[DD-PBE0 on HSE06 geometries] rutile stannic oxide, indium–indium complex (In_Sn–In_Sn), charge +1, spin 3/2, about C1 symmetry, nucleus: Sn with 6 O at 2.01 to 2.16 Å, 5.17 Å from the atom with the most spin (remark: a lower, rearranged state exists; a state with opposed spins is lower; the ground state is unsure; the isotropic part lacks core polarization): a_iso(¹¹⁹Sn) = 39.7 MHz, ¹¹⁹Sn dipolar hyperfine coupling T (A∥ = a_iso + 2T) = 1.91 MHz
[rev-vdW-DF2] β-Si3N4(0001) with 6.0 NH2 and 6.0 NH per nm², band of the rock of CH3 bonded to C (the 2nd highest in wavenumber of 4 such; 4 modes per cell) at the reacting site after the step N-H* + Mo(NtBu)2(NMe2)2 → N-Mo(NtBu)2(NMe2)* + HNMe2, 1.5 nm² cell (remark: such values missed their lab check in r2SCAN+rVV10; the product may have lower forms): mean harmonic wavenumber weighted by IR intensity = 1009 cm^-1
[GGA-PBEsol] W diffusion along the coincidence interface of Ru(0001) with bcc Ta(110), commensurate 6:5 supercell, rotated 19.5°, with Ta strained 0.2%/-1.8% (remark: the same calculation in r2SCAN missed its lab check; an idealized interface): energy difference between substitutional W and the most stable state of W there = 0.00 eV
[r²SCAN] amorphous phase of In-Ga-Zn-O with 1:2:1 cation stoichiometry, Zn atom (bonded to 4 O; to 3 O without the defect; 3.47 Å from the defect) at an O vacancy holding one H (charge +1; as H on metal; the missing O was bonded to 2 Ga and 1 Zn; nearest metals Ga at 1.7 Å, Zn at 2.2 Å, Ga at 2.9 Å, Ga at 3.0 Å and Zn at 3.3 Å) (remark: such values missed their lab check; a learned potential made the glass; includes a lasting rearrangement of the glass): electric quadrupole interaction constant C_Q(⁶⁷Zn) = 35.5 MHz, EFG tensor asymmetry = 0.60
[r2SCAN with semicore states] a-GaZnO (Ga:Zn = 2:1), O atom (bonded to 4 Zn at 1.93 to 2.06 Å), sample 7, generated by quenching, no defect introduced (remark: such values missed their lab check; a learned potential made the glass): ¹⁷O quadrupolar coupling constant C_Q = 1.68 MHz
[r²SCAN] cubic Al1 Pt1 (P2_13), free-standing (100) slab, 1.22 nm thick,, 10-atomic-layer slab, both surfaces Al/Pt-terminated and cut 0.92 Å above the next Al/Pt layer, ordered H adlayer on the top surface at 4.2 atoms/nm² (remark: not checked against measurements): E_ads per H atom (vs. ½ H2, negative = exothermic, ZPE excluded) = -0.25 eV
[r2SCAN+rVV10] amorphous CaMgSi2O6, reaction Ca-O + H2 → Ca-H + H-O of one molecule with one Ca-O bond, at one 2.33 Å bond picked as typical, with the attacked Ca bonded to 8 O, and the leaving O to 1 Si, 1 Mg and 2 Ca at angles of 84°, 91° and 140° to the bond (remark: barely checked against measurements; a learned potential made the glass; other bonds change too; probably about 0.2 eV too low, to judge by coupled cluster on molecules; the search is unsure in glasses with a metal): saddle-point energy (isolated molecule + pristine glass taken as zero) = 2.05 eV
[HSE] amorphous InGa3Zn2O8 with an amorphous Al2O3 overlayer, O atom (bonded to 4 Al at 1.94 to 2.17 Å; 2.7 Å from the defect's centre; 2.0 Å into the amorphous Al2O3 from the interface) at an O vacancy (charge +2; 1.9 Å into the amorphous Al2O3 from the interface) in a stack (remark: one small model of the interface): IAO partial charge on O in the ground state = -0.86 e
[r2SCAN+rVV10 on rev-vdW-DF2 geometries] bare TiO2(110) in the rutile structure, ordered monolayer of the thiol C12H23F3S (R-SH → RS* + H*, R = 12,12,12-trifluorododecyl, H* on a surface anion) (remark: this kind of calculation missed its lab check; sensitive to the slab's thickness; at one density or more, not every molecule is bonded to the surface; at one density or more, protons moved, so the layer isn't quite the equation's product): grafting density giving the lowest per-molecule energy (of 2.61, 3.49 and 3.92) = 2.61 molecules/nm²
[HSE06-D3(BJ)//r2SCAN+rVV10] amorphous HfO2 surface with an OH density of 6.7 nm⁻², reaction O-H* + TaCl5 → O-TaCl4* + HCl (first ligand exchange), 1.19 nm² surface cell (remark: not checked against measurements; one patch of a glass that a learned potential made): net reaction energy including product desorption, from separated reactants to separated products = -2.32 eV, ΔE_rxn from the separated reactants to the separated products, at the most favourable site found = -2.42 eV, E_rxn with the gaseous product still adsorbed, relative to the separated reactants = -2.92 eV, E_des of the gaseous product = 0.59 eV
[ωB97M-V/SMD//B3LYP-D4] Si(SiH3)(OH)2-H cluster (silicon model) with its Si-H bond oxidized by H2O2 and HF in aqueous solution, 3 additional explicit water molecules, 1 M preassociated etchant, stepwise oxidation (remark: this method missed its lab check; probably too high, as this functional overestimates saddles with a long O-O bond): contribution of the gas-phase electronic energy to Δ‡G at T = 25 °C = 30.4 kJ/mol, solvation part of ΔG_act (continuum model, T = 25 °C) = 33.0 kJ/mol, ΔZPE‡ at 25 °C = -1.7 kJ/mol, ΔH_therm contribution to ΔG‡(25 °C) = -2.7 kJ/mol, entropic contribution (−TΔS‡) to the Gibbs free energy of activation at 25 °C = 56.7 kJ/mol
[r²SCAN] amorphous In-Zn oxide (In:Zn = 2:1), O atom (bonded to 2 In and 1 Zn; to 3 In and 1 Zn without the defect; 2.86 Å from the defect) at interstitial H (charge -1; as H on metal; nearest metals In at 1.8 Å, In at 1.9 Å, Zn at 2.9 Å, In at 3.0 Å and In at 3.2 Å) (remark: not checked against measurements; a learned potential made the glass; usually not the lowest form at this charge; without the cell's charged background, about 0.2 eV higher per unit of positive charge; with the core hole its sign may differ): initial-state O 1s core-level binding energy shift relative to the O average in the defect-free film = 0.06 eV, ΔE_B(O 1s, initial state) with respect to the same site in the defect-free cell = -0.04 eV
[r2SCAN on r2SCAN+rVV10 geometries] hydroxylated (1-102)-oriented α-Al2O3 slab with 4.1 singly coordinated and 4.1 bridging OH groups per nm², surface O atom (bonded to H and Al, and to Al of the adsorbate; accepting an H bond from O; level with the adsorbate-free surface's top heavy atom) beside reacted AlMe3 (split into C2H6Al (on Al and O) and CH3 (on Al)), at a coverage of 0.82/nm² (remark: other products may be lower): O Bader charge (ground state) = -1.48 e, q_Bader(O) with the core hole (hole charge included) = -0.89 e
[optB86b-vdW on r2SCAN geometries] cubic ruthenium monosilicide (RuSi) (Pm-3m), titanium diffusion by exchange with a vacancy, on the Si sublattice, in a pair with one Si vacancy (remark: the same calculation in r2SCAN missed its lab check): activation energy of diffusion at a fixed vacancy concentration = 3.56 eV
[r2SCAN-D4/SMD//B3LYP-D4] aqueous cleavage of the Si-O bond of Si(CH2Cl)(CH3)2-OSiH3 (a cluster model of a silylated oxide or low-k film) by F⁻, extra explicit waters: 3, etchant: 1 M, mechanism: associative (remark: this method missed its lab check): Gibbs free energy barrier at 25 °C (largest rise from the reactants or any preceding minimum) = 80.4 kJ/mol, log10(k_Eyring/s⁻¹) per bond at 25 °C with 1 mol/L etchant = -1.3
[r2SCAN-D4//ωB97X-D3(BJ)] gas-phase reaction RuHCl(CO)3 + H2 → RuH2(CO)3 + HCl (remark: the same calculation in ωB97M-V missed its lab check on transition metals' reaction enthalpies): ΔH_rxn at 298 K = 84.5 kJ/mol
[r²SCAN] V_O close to the interface in SiO2/Si(001) model 3, 0.9 Å into the Si from interface 1, total charge 0, reaction: among the atoms of Si-Si + NH3, a step that breaks N-H and forms Si-H (remark: one path at one site in one model; a more direct path may be much lower; only H's modes are counted; not checked against measurements): change in forward barrier height due to zero-point energy, for hydrogen = -0.195 eV, ZPE(TS) − ZPE(initial state), D isotope = -0.138 eV, zero-point contribution to the barrier of the back reaction with hydrogen = -0.067 eV, zero-point energy correction to the reverse barrier for deuterium = -0.047 eV, zero-point energy contribution to ΔE of reaction, with hydrogen = -0.128 eV, zero-point energy contribution to ΔE of reaction, with deuterium = -0.091 eV
[r²SCAN] interstitial H near the interface of Al2O3 on Si(001), 0.2 Å into the amorphous Al2O3 from interface 1, the upper (001) face of Si against Al2O3, bonded to 1 O at charge +1, bonded to 1 Si at charge -1, Fermi level at the VBM of Si, against H2 molecules (remark: one site in one model; includes a wider rearrangement of the stack; not converged with the cell's size; its depth differs with its charge; not checked against measurements): E_form(q = +1) = 0.15 eV
[PBEsol ΔSCF on HSE06 geometries] SiO2 on polar GaN surfaces, added O atom (bonded to 4 Ga at 2.00 to 2.09 Å; 1.3 Å into the GaN from the interface at the Ga face (0001) of GaN) at an N vacancy with added O (charge +1; 1.3 Å into the GaN from the interface at the Ga face (0001) of GaN) in a stack (remark: atoms' shifts narrowly missed their lab check; one small model of the interface; includes this model's interface dipole): O 1s core-electron binding energy shift (ΔCEBE), zeroed at the interior average of the amorphous SiO2 film without the defect = 0.54 eV, O 1s ΔBE (initial-state part, ref. mean BE inside a-SiO2 without the defect) = 2.61 eV, screening contribution to the O 1s binding-energy shift with respect to the average inside the a-SiO2 without the defect = -2.07 eV
[LAK on r2SCAN geometries] heavily doped AlP (F-43m) with 3.12% substitution of P by O ([O] = 7.6×10²⁰ cm⁻³), periodic doping, neutral charge state, lattice vectors held at pristine r2SCAN values, 3m symmetry at the dopant, SOC off (remark: not checked against measurements; one dopant per cell can't show mixed charge states): ratio of free-carrier concentration in the host bands to dopant concentration = 0.00
[r2SCAN+rVV10] pristine Ru(0001), O atom (in C5O5W; bonded to C, and to Ru of the surface; one of 2 alike) of the adsorbed product of the step W(CO)6 → W(CO)5* + CO*, at a coverage of 0.99/nm² (remark: the product may have lower forms): O–C bond length = 1.23 Å, O(adsorbate)-Ru(surface) bond distance = 2.20 Å, vertical position with respect to the top non-H surface atom prior to adsorption = 2.2 Å
[HISS] β-gallium(III) oxide (C2/m), vacancy–nitrogen complex (V_Ga–N_O), 4 O around the Ga site (mean 1.84 Å) and 3 Ga around the O site (mean 1.87 Å), M = 1 μ_B for charge +1, 2 μ_B for charge 0, charge +1 in its metastable form (remark: it has rearranged away from the named sites; the same atoms are lower as another defect; one charge is never the lowest (negative U); such values missed their lab check): vertical absorption energy for exciting an electron from the defect at charge 0 to the conduction band = 4.62 eV
[ωB97X-D3(BJ)] gas-phase reaction of HfCl4 with CH3CH(CH3)OH to form Hf(CH3CH(CH3)O)Cl3 by proton transfer and HCl elimination: length of the reacting Hf–Cl bond in the first reactant = 2.31 Å, Mayer bond order of the first reactant's reacting hafnium–chlorine bond = 1.17, Hf partial charge in the first reactant (Hirshfeld scheme) = 0.66 e, d(H–O) of the reacting bond in the second reactant = 0.96 Å, MBO(H–O) for the reacting bond in the second reactant = 0.98
[r2SCAN with semicore states] a-InGaO (In:Ga = 1:2), Ga atom (bonded to 4 O at 1.85 to 1.86 Å), sample 8, generated by quenching, no defect introduced (remark: such values missed their lab check; a learned potential made the glass): ⁷¹Ga C_Q = -7.9 MHz
[DD-PBE0 on r2SCAN geometries] Al interstitial in a-GeS2, charge state q = 0, arithmetic mean over cells (remark: not checked against measurements; a learned potential made the glass; charge or spin leaves the guest in some cells; the guest binds to a flaw of the glass in some cells; a lower path may be missing): ΔE‡ for 10 Å migration from the lowest-energy site = 3.09 eV
[DD-r2SCAN] alpha-quartz germania (P3_121), sulfur-on-oxygen substitution (S_O), spin magnetic moments of 0 and 1 μB in charge states +2 and +1, respectively, metastable in charge state +2 (remark: the same atoms are lower as another defect): ε(+/2+) − E_v = 2.01 eV, E_c − ε(+/2+) = 5.82 eV
[HSE06 on r2SCAN geometries] amorphous phase of In-Ga-Zn-O with 1:1:2 cation stoichiometry, Zn atom (neighbours O at 1.87, 1.99, 2.02 and 2.03 Å; nearest metal Zn at 2.95 Å; 4.84 Å from the defect) at an O vacancy with one H 3.1 Å away (charge 0; as H on metal; the missing O was bonded to 2 Ga and 1 Zn; the metals nearest to the vacant site are In at 1.9 Å, Zn at 2.2 Å, Ga at 2.7 Å, In at 3.0 Å and Ga at 3.1 Å) (remark: not checked against measurements; a learned potential made the glass; it may ionize in a larger cell; the isotropic part lacks core polarization; this form is never the stable one in HSE06): ⁶⁷Zn Fermi contact coupling constant = 15.3 MHz, principal value of A(⁶⁷Zn) with the smallest magnitude = 14.1 MHz, ⁶⁷Zn hyperfine tensor eigenvalue of second-largest magnitude = 14.6 MHz, largest-magnitude principal value of the ⁶⁷Zn hyperfine tensor = 17.3 MHz
[HSE] zircon (ZrSiO4), hydrogen–fluorine complex (H_i–F_O), charge -1, spin 1/2, about C1 symmetry, nucleus: O with 1 Si at 1.65 Å and 2 Zr at 2.17 to 2.25 Å, 4.49 Å from the atom with the most spin: smallest-magnitude principal value of the ¹⁷O hyperfine tensor = -5.84 MHz, intermediate-magnitude principal value of the ¹⁷O hyperfine tensor = -5.97 MHz, ¹⁷O principal hyperfine coupling constant (largest in magnitude) = -6.94 MHz, core-polarization contribution to the ¹⁷O isotropic hyperfine coupling constant = 0.00 MHz
[DD-PBE0 on HSE06 geometries] alpha-quartz SiO2 (P3221), Sn on Si's site next to interstitial Na, charge 0, spin 1/2, about C1 symmetry, nucleus: Si with 4 O at 1.60 to 1.63 Å, 3.11 Å from the atom with the most spin: net unpaired spin inside the atomic Voronoi polyhedron = -0.001 electrons
[RPBE] Ge dangling bond back-bonded to three Ge atoms near the SiO2/Ge(001) interface, 1.1 Å into the Ge from interface 2, total charge 0, reaction: Ge• + H2O → Ge-OH + H (remark: one path at one site in one model; the released atom ends up bonded, not free; a higher saddle may be missing; not checked against measurements): forward energy barrier = 2.04 eV, E_TS − E_FS = 0.64 eV
[r2SCAN+rVV10] (Y, V)-codoped t-HfO2 (P42/nmc) with dopants on 6.25% and 6.25% of cation sites, respectively, fully relaxed Hf28Y2V2O64 supercell, one special quasi-random structure (remark: the tetragonal cell is distorted, and is tetragonal only on average): Bader charge of Y (average) = 2.27 e, Bader charge of Hf (average) = 2.74 e, Bader charge of V (average) = 2.33 e, Bader charge of O (average) = -1.34 e
[ωB97M-V//ωB97X-D3(BJ)] the gas-phase ion-pair formation e⁻ + YEt2(NH2) → YEt2⁺ + NH2⁻ + e⁻ (remark: not checked against measurements): thermodynamic threshold energy at 0 K = 8.75 eV